[LAK on r2SCAN geometries] amorphous phase of InGaZnO4 (3 K/ps quench), 24 Zn atoms, quenched, defect-free, sample ID 1 (remark: such values missed their lab check; a learned potential made the glass): mean abs(C_Q) of Zn-67 over all sites = 21.3 MHz, mean absolute ⁶⁷Zn C_Q of the 18 ZnO4 sites = 22.2 MHz, mean absolute ⁶⁷Zn C_Q of the 6 ZnO5 sites = 18.7 MHz